DFT (r2SCAN) predicts that Ca2LiN3Si [P2_1/c] (300 K) has a phonon thermal conductivity (κph) of 3.4 W m⁻¹ K⁻¹, a κL (isotopically pure) of 3.4 W m⁻¹ K⁻¹, a lattice thermal conductivity at a grain size of 100 nm of 2.7 W m⁻¹ K⁻¹, a thermal diffusivity α (lattice only) of 1.4 mm²/s, a CV of 2.38 MJ/(m³ K) and a heat-capacity-weighted anharmonic phonon linewidth as a percentage of frequency of 2.5.

DFT (r2SCAN) gives CaLiN [Pnma] (600 K) a lattice thermal conductivity κL in the a direction of 4.0 W m⁻¹ K⁻¹, a lattice contribution to the b-axis thermal conductivity of 5.8 W m⁻¹ K⁻¹ and a κL along c of 3.4 W m⁻¹ K⁻¹.

DFT (r2SCAN) predicts that Ca2O7Sb2 [Imma] (300 K) has a phonon thermal conductivity (κph) of 2.9 W m⁻¹ K⁻¹, a κL (isotopically pure) of 2.9 W m⁻¹ K⁻¹, a lattice thermal conductivity at a grain size of 100 nm of 2.4 W m⁻¹ K⁻¹, a thermal diffusivity α (lattice only) of 1.2 mm²/s, a CV of 2.48 MJ/(m³ K) and a heat-capacity-weighted anharmonic phonon linewidth as a percentage of frequency of 4.7.

DFT (r2SCAN) predicts that Cs2I6O18Ti [R-3] (300 K) has a lattice thermal conductivity κL in the a direction of 0.96 W m⁻¹ K⁻¹, a lattice contribution to the b-axis thermal conductivity of 0.96 W m⁻¹ K⁻¹ and a κL along c of 1.1 W m⁻¹ K⁻¹.

DFT (r2SCAN) gives HP2-S2Si (600 K) a phonon thermal conductivity (κph) of 1.7 W m⁻¹ K⁻¹, a κL (isotopically pure) of 1.7 W m⁻¹ K⁻¹, a lattice thermal conductivity at a grain size of 100 nm of 1.4 W m⁻¹ K⁻¹, a thermal diffusivity α (lattice only) of 1.0 mm²/s, a CV of 1.72 MJ/(m³ K) and a heat-capacity-weighted anharmonic phonon linewidth as a percentage of frequency of 1.7.

DFT (r2SCAN) gives matlockite-type BaClF (600 K) a lattice thermal conductivity κL in the a direction of 1.6 W m⁻¹ K⁻¹, a lattice contribution to the b-axis thermal conductivity of 1.6 W m⁻¹ K⁻¹ and a κL along c of 1.1 W m⁻¹ K⁻¹.

r²SCAN+U predicts that FeMg30O32Zn [P4/mmm] (600 K) has a lattice thermal conductivity κL in the a direction of 13 W m⁻¹ K⁻¹, a lattice contribution to the b-axis thermal conductivity of 13 W m⁻¹ K⁻¹ and a κL along c of 14 W m⁻¹ K⁻¹.

DFT (r2SCAN) predicts that Cd2IP3 [C2/c] (600 K) has a lattice thermal conductivity κL in the a direction of 1.1 W m⁻¹ K⁻¹, a lattice contribution to the b-axis thermal conductivity of 0.98 W m⁻¹ K⁻¹ and a κL along c of 1.3 W m⁻¹ K⁻¹.